Calculated properties

[HSE06] wurtzite GaN (P63mc, no. 186), Ga-site Li adjacent to H in an interstitial position, charge 0, spin 1/2, about Cs symmetry, nucleus: N with 3 Ga at 1.94 to 1.98 Å and 1 Li at 2.12 Å, with the most spin: smallest-magnitude principal value of the ¹⁴N hyperfine tensor = -10.4 MHz, nitrogen-14 hyperfine interaction tensor eigenvalue with the middle absolute value = -10.5 MHz, A(¹⁴N) principal value (largest in magnitude) = 95.7 MHz, core-polarization contribution to the ¹⁴N isotropic hyperfine coupling constant = -35.8 MHz
[HSE06] cubic BN, B-site C adjacent to B-site Mg, charge +1, spin 1/2, about Cs symmetry, nucleus: N with 3 B at 1.52 to 1.53 Å and 1 Mg at 1.85 Å, with the most spin: smallest-magnitude principal value of the ¹⁴N hyperfine tensor = -1.16 MHz, nitrogen-14 hyperfine interaction tensor eigenvalue with the middle absolute value = -1.19 MHz, A(¹⁴N) principal value (largest in magnitude) = 73.8 MHz, core-polarization contribution to the ¹⁴N isotropic hyperfine coupling constant = -24.9 MHz
[HSE06] sinoite (Si2N2O), Si-site B adjacent to N on the O site, charge -1, spin 1/2, about C1 symmetry, nucleus: N with 1 B at 1.60 Å and 2 Si at 1.71 Å, 2.52 Å from the atom with the most spin: smallest-magnitude principal value of the ¹⁴N hyperfine tensor = 3.33 MHz, nitrogen-14 hyperfine interaction tensor eigenvalue with the middle absolute value = 3.52 MHz, A(¹⁴N) principal value (largest in magnitude) = 9.81 MHz, core-polarization contribution to the ¹⁴N isotropic hyperfine coupling constant = -1.90 MHz
[HSE06] wurtzite AlN, Al-site Hf adjacent to the Al vacancy, charge -1, spin 1/2, about C1 symmetry, nucleus: N with 4 Al at 1.88 to 1.90 Å, 2.89 Å from the atom with the most spin: smallest-magnitude principal value of the ¹⁴N hyperfine tensor = 2.27 MHz, nitrogen-14 hyperfine interaction tensor eigenvalue with the middle absolute value = 2.27 MHz, A(¹⁴N) principal value (largest in magnitude) = 8.10 MHz, core-polarization contribution to the ¹⁴N isotropic hyperfine coupling constant = -1.74 MHz
[HSE06] HfZrO4 (Pc), N on O's site next to W on Hf's site, polar orthorhombic phase, Hf and Zr in alternate (001) planes, charge 0, spin 1/2, on the O site with 2 Hf and 1 Zr at a mean 2.11 Å, about C1 symmetry, nucleus: N with 1 W at 1.77 Å, 1 Hf at 2.26 Å and 1 Zr at 2.33 Å, part of the defect, 1.77 Å from the atom with the most spin: smallest-magnitude principal value of the ¹⁴N hyperfine tensor = -0.92 MHz, nitrogen-14 hyperfine interaction tensor eigenvalue with the middle absolute value = -4.24 MHz, A(¹⁴N) principal value (largest in magnitude) = -7.00 MHz, core-polarization contribution to the ¹⁴N isotropic hyperfine coupling constant = 3.35 MHz
[HSE06] HfSiO4 (I41/amd, no. 141), Si-site B adjacent to O-site N, charge -1, spin 1/2, about Cs symmetry, nucleus: N with 1 B at 1.55 Å and 2 Hf at 2.18 to 2.24 Å, part of the defect and with the most spin: smallest-magnitude principal value of the ¹⁴N hyperfine tensor = -13.9 MHz, nitrogen-14 hyperfine interaction tensor eigenvalue with the middle absolute value = -15.4 MHz, A(¹⁴N) principal value (largest in magnitude) = 102 MHz, core-polarization contribution to the ¹⁴N isotropic hyperfine coupling constant = -38.9 MHz
[HSE06] theta-Al2O3 (C2/m), N on O's site next to a vacancy of Al, charge -1, spin 1/2, on the Al site with 4 O at a mean 1.77 Å and the O site with 3 Al at a mean 1.79 Å, about C1 symmetry, nucleus: N with 1 O at 1.35 Å and 2 Al at 1.89 to 2.02 Å, part of the defect and with the most spin (remark: this charge is never the stable one): smallest-magnitude principal value of the ¹⁴N hyperfine tensor = -8.41 MHz, nitrogen-14 hyperfine interaction tensor eigenvalue with the middle absolute value = -9.60 MHz, A(¹⁴N) principal value (largest in magnitude) = 84.0 MHz, core-polarization contribution to the ¹⁴N isotropic hyperfine coupling constant = -30.4 MHz
[HSE06] bixbyite In2O3, O-site N adjacent to In-site Ti, charge +1, spin 1/2, on the In site with 6 O at a mean 2.19 Å, about C1 symmetry, nucleus: N with 1 Ti at 2.02 Å and 3 In at 2.21 to 2.50 Å, part of the defect and with the most spin (remark: this charge is never the stable one): smallest-magnitude principal value of the ¹⁴N hyperfine tensor = -12.9 MHz, nitrogen-14 hyperfine interaction tensor eigenvalue with the middle absolute value = -13.0 MHz, A(¹⁴N) principal value (largest in magnitude) = 95.0 MHz, core-polarization contribution to the ¹⁴N isotropic hyperfine coupling constant = -38.3 MHz
[HSE06] β-Si3N4, Si-site Rh, charge -2, spin 3/2, about Cs symmetry, nucleus: N with 2 Si at 1.65 Å and 1 Rh at 2.07 Å, 2.07 Å from the atom with the most spin: smallest-magnitude principal value of the ¹⁴N hyperfine tensor = 10.3 MHz, nitrogen-14 hyperfine interaction tensor eigenvalue with the middle absolute value = 11.9 MHz, A(¹⁴N) principal value (largest in magnitude) = 14.5 MHz, core-polarization contribution to the ¹⁴N isotropic hyperfine coupling constant = -1.60 MHz
[HSE06] monoclinic ZrO2 (P21/c), N on O's site next to Si on Zr's site, charge +2, spin 1/2, on the O site with 3 Zr at a mean 2.09 Å, about C1 symmetry, nucleus: N with 1 O at 1.36 Å, 1 Si at 1.84 Å and 1 Zr at 2.24 Å, part of the defect and with the most spin: smallest-magnitude principal value of the ¹⁴N hyperfine tensor = -1.40 MHz, nitrogen-14 hyperfine interaction tensor eigenvalue with the middle absolute value = -3.85 MHz, A(¹⁴N) principal value (largest in magnitude) = 120 MHz, core-polarization contribution to the ¹⁴N isotropic hyperfine coupling constant = -40.9 MHz